| crystal | system | theory | remark | result |
|---|---|---|---|---|
| oxygen in-diffusion at the Al-terminated (001) surface of θ-CuAl2 | 5.5 oxygen adatoms per square nanometer (4 per cell), all left on the surface but the most weakly bound, which moves from its best surface site to its best buried site no deeper than 2.15 Å | BEEF-vdW + harmonic transition-state theory on rescaled rev-vdW-DF2 geometries and vibrations | not checked against measurements | log₁₀(k/s⁻¹) at 200 °C -6.1; log₁₀(k/s⁻¹) at 300 °C -2.8; log₁₀(k/s⁻¹) at 400 °C -0.4 |
| hydrogenated amorphous silicon carbonitride (a-SiCN:H, 21 at.% H, Si46N32C26H28 cell) | reaction Si-N + HF → Si-F + H-N of one molecule with one Si-N bond, one site selected as typical, initial bond length 1.79 Å, attacked Si linked to 3 N and 1 C, leaving-group N to 3 Si at 116° and 120° to the bond being broken | transition-state theory on r²SCAN+rVV10 | not checked against measurements; the glass is a bond-switching model; this glass's gap and easiest reactions may be those of defects; may be several orders of magnitude too high; the attacked bond doesn't fully break; a higher saddle may lie on the way; no tunnelling or back reaction | log10(k/s⁻¹) at 25 °C, with the molecule already next to the bond -13.4; log₁₀ of the pseudo-first-order rate constant per bond in s⁻¹, in equilibrium with gas at 1 bar and 25 °C -13.4 |
| O migration toward the interior of NiSi at its Ni/Si-terminated (111) facet | axes b < a < c, the most weakly bound atom of an adsorbed layer of 5.2 O atoms/nm² (4 per cell), with the others left on the surface, from its most stable site on the surface to that up to 2.15 Å deep | BEEF-vdW + harmonic transition-state theory on rescaled rev-vdW-DF2 geometries and vibrations | not checked against measurements; the layer reconstructs the surface, and other reconstructions may be lower; rough, as the saddle is mainly a motion of other atoms; the saddle leads to a state with a displaced host atom | log₁₀(k/s⁻¹) at 200 °C -9.5; log₁₀(k/s⁻¹) at 300 °C -5.5; log₁₀(k/s⁻¹) at 400 °C -2.7 |
| inward diffusion of F at the Si-terminated CoSi2(111) surface | 2.0 F atoms/nm², from its most stable site up to 2.58 Å deep to that 2.58 to 5.16 Å deep | BEEF-vdW + harmonic transition-state theory on rescaled rev-vdW-DF2 geometries and vibrations | not checked against measurements; the thin clean slab is slightly more stable with its upper planes slid | log₁₀(k/s⁻¹) at 200 °C 6.7; log₁₀(k/s⁻¹) at 300 °C 7.7; log₁₀(k/s⁻¹) at 400 °C 8.5 |
| outward transport of nitrogen atoms at the RuAl (100) facet terminated by aluminum | initial state: most stable subsurface site down to 2.15 Å, final state: most stable surface site, 1.4 N atoms nm⁻² | RPBE + harmonic transition-state theory on rescaled rev-vdW-DF2 geometries and vibrations | not checked against measurements | log₁₀(k/s⁻¹) at 200 °C 4.1; log₁₀(k/s⁻¹) at 300 °C 5.7; log₁₀(k/s⁻¹) at 400 °C 6.8 |
| outward migration of boron at Cu(111) | initial state: most stable subsurface site down to 2.15 Å, final state: most stable surface site, 2.0 B atoms nm⁻² | r²SCAN+rVV10 + harmonic transition-state theory on rescaled rev-vdW-DF2 geometries and vibrations | not checked against measurements | log₁₀(k/s⁻¹) at 200 °C 3.1; log₁₀(k/s⁻¹) at 300 °C 4.9; log₁₀(k/s⁻¹) at 400 °C 6.1 |
| hydrogenated silicon nitride glass (SiN:H, H atomic fraction 20%) represented by Si44N62H26 | reaction Si-H + HBr → Si-Br + H2 of one molecule with one Si-H bond, single representative site, d(Si–H) = 1.48 Å, attacked Si coordination: 2 H + 2 N, leaving H coordination: 1 Si | transition-state theory on r²SCAN+rVV10 | not checked against measurements; the glass is a bond-switching model; other bonds change too; may be several orders of magnitude too high; no tunnelling or back reaction | log10(k/s⁻¹) at 25 °C, with the molecule already next to the bond 10.9; log₁₀ of the pseudo-first-order rate constant per bond in s⁻¹, in equilibrium with gas at 1 bar and 25 °C -27.2 |
| outward O diffusion at NiAl(110) (Al/Ni termination) | 10.0 oxygen adatoms per square nanometer (7 per cell), all left on the surface but the most weakly bound, which reaches its best buried site no deeper than 2.15 Å from its best site 2.15 to 4.3 Å down | rev-vdW-DF2 + harmonic transition-state theory | not checked against measurements | log₁₀(k/s⁻¹) at 200 °C 7.5; log₁₀(k/s⁻¹) at 300 °C 8.4; log₁₀(k/s⁻¹) at 400 °C 9.1 |
| outward transport of hydrogen atoms at the IrSi (011) facet terminated by silicon | axes b < a < c, the most weakly bound atom of an adsorbed layer of 10.2 H atoms/nm² (8 per cell), with the others left on the surface, from its most stable site up to 2.15 Å deep to that on the surface, no tunneling | rev-vdW-DF2 + harmonic transition-state theory | not checked against measurements | log₁₀(k/s⁻¹) at 200 °C 11.4; log₁₀(k/s⁻¹) at 300 °C 11.7; log₁₀(k/s⁻¹) at 400 °C 11.9 |
| gas-phase reaction AlH2Cl → AlH + HCl | - | transition-state theory on PBE0-D3(BJ) with Lindemann falloff | the same calculation in ωB97M-V missed its lab check on main-group rates | log10 k (s⁻¹) at 300 °C in 100 Pa N2 -14.1 |
| gas-phase reaction CH3N(CH3)CH2CH2NCH2 → HN(CH3)2 + CH2CHNCH2 | - | transition-state theory on ωB97M(2)//PBE0-D3(BJ) with Lindemann falloff | the same calculation in ωB97M-V missed its lab check on main-group rates | log10 k (s⁻¹) at 300 °C in 100 Pa N2 -8.0 |
| Ga2O3 in non-crystalline form | reaction Ga-O + H2O → Ga-OH + H-O of one molecule with one Ga-O bond, for one 1.79 Å Ga–O bond selected for low product energy, attacked Ga coordinated by 4 O, leaving O by 2 Ga, Ga–O–Ga angle 103° | transition-state theory on r²SCAN+rVV10 | not checked against measurements; a learned potential made the glass; other bonds change too; the search is unsure in glasses with a metal; includes the molecule's move from another atom, where it may react more easily; the attacked bond doesn't fully break; no tunnelling or back reaction | log10(k/s⁻¹) at 400 °C, with the molecule already next to the bond 9.7; log10(k/s⁻¹) at 900 °C, with the molecule already next to the bond 11.7 |